According to HSE06, a nearest-neighbor Mg_Al–Ga_Al pair in 2H-AlN (charge 0, spin 1/2, about Cs symmetry, nucleus: N with 2 Al at 1.90 Å, 1 Ga at 1.96 Å and 1 Mg at 2.24 Å, with the most spin) has a principal component of A(¹⁴N) with the smallest absolute value of -13.2 MHz, a ¹⁴N A-tensor eigenvalue of intermediate magnitude of -13.7 MHz, a largest-magnitude principal component of the nitrogen-14 hyperfine interaction of 80.6 MHz and a core-polarization correction to the ¹⁴N Fermi-contact hyperfine coupling of -31.4 MHz.